DFT results

Calculations on TiSrO3 [P4mm] (under 3 GPa) with PBEsol yield a relative permittivity εr (electronic contribution, averaged over directions) of 6.323, an orientationally averaged refractive index in the long-wavelength limit of 2.515 and a double refraction (ne − no) of -0.002. Experiment gives TiSrO3 (Pm-3m) at ambient pressure a refractive index of 2.41 (visible light). Experiment gives TiSrO3 (perovskite, Pm-3m) at ambient pressure an electronic permittivity of 5.2. Experiment gives TiSrO3 (phase not stated) at ambient pressure a size of the birefringence of 0.001 (single crystal, 99% 18O-substituted, ferroelectric, approximate low-temperature maximum, zero field, rotating analyzer).

Calculations on ZnCd3S4 [P-43m] (under 1.5 GPa) with LDA (remark: doubtful) yield a relative permittivity εr (electronic contribution, averaged over directions) of 6.489.